Calculated properties

Formula & Case & Method & Remark & Hf 4f7/2 chemical shift referenced to the substrate's own Hf 4f7/2 line [eV] \\
\hline
hydroxylated monoclinic HfO2(-111), with 2.3 terminal OH and 2.3 bridging OH per nm² & Hf atom (in C6H18HfN3O3; bonded to 3 N and O, and to 2 O of the surface) of the adsorbed product of the step O-Hf(NMe2)3* + O3 → O-Hf(NMe2)2(NMeCH2-OOOH)* (earlier: Hf(NMe2)4 binds at O-H and loses NMe2 as HNMe2), coverage 0.76 per nm² & PBEsol ΔSCF on r2SCAN+rVV10 geometries & its lab check passed, but had no case like this; the product may have lower forms; less sure for a transition metal in a compound & -0.68 \\